Computed values

Formula	Symmetry	Theory	Density of states within about 0.2 eV of the Fermi energy [states/eV per atom]
RePt2	Cmcm, #63	hybrid DFT (HSE06)	0.464